Computed values

Crystal, Space group, Method, Sommerfeld constant γ from r2SCAN [mJ/(mol K²)]
Hf6CN5, C2/m, r²SCAN with the coupling to phonons, 11.34